Formula, System, Theory, Remark, Heaped or upright minus flat-lying energy difference [eV]
Cu(100)-supported Fe3 cluster, unreacted with the surface, r2SCAN+rVV10, this method missed its lab check, 1.37